Formula, Space group, Theory, Result
wurtzite MgS, P63mc, DFT (PBEsol), theoretical energy gap 3.31 eV
MgCu2O3, Cmmm, PBEsol+DMFT, largest long-lived d-shell local moment in the paramagnetic state 0.748 μ_B; instantaneous d-shell moment (maximum over sites) 0.905 μ_B
rhombohedral LiHF2, R-3m, DFT (r2SCAN), V/N 8.2 A^3/atom
tetragonal Nb7Mn, I4/mmm, DFT (PBEsol), V/N 16.6 A^3/atom